Within non-SCC DFTB (tight binding), beta-cristobalite SiO2 in I-42d (+1.2% shear strain between [110] and [001]) is found to have a strain energy of 0.160 meV atom⁻¹ and a shear stress of 0.306 GPa.
Y2Au3Si in R-3m was studied in HSE12s, where its near-Fermi-level density of states (DOS, window half-width ≈ 0.2 eV) equals 0.474 states/eV per atom.
BaTe3 in #63 was studied in PET-OMAD-S (machine-learned potential) (remark: doubtful: it relaxed to a cell whose proportions differ from the given one's by over 8%), where its frequency of the lowest Γ-point optical mode (negative values denote imaginary frequencies) equals 22.83 cm-1.
ZnSnTe2 in #160 (under 1 GPa pressure) was studied in LDA, where its atomic volume equals 30 Å3/atom.
SnSe in #156 was studied in rVV10 (remark: doubtful: it relaxed to a cell whose proportions differ from the given one's by over 8%), where its frequency of the lowest Γ-point optical mode (negative values denote imaginary frequencies) equals 128.5 cm-1.
NiAs-type SnPt (+0.75% equibiaxial strain in (0001)) was studied in HSE06, where its frequency of the lowest Γ-point optical mode (negative values denote imaginary frequencies) equals 73.60 cm-1.
RhIrTi2 in #225 was studied in PET-OMat-S (machine-learned potential), where its enthalpy of formation equals -0.8 eV/atom.
W3V2Hf2 in #166 (same cell size and shape as Ti2V2W3) was studied in PBEsol, where its near-Fermi-level density of states (DOS, window half-width ≈ 0.2 eV) equals 1.127 states/eV per atom.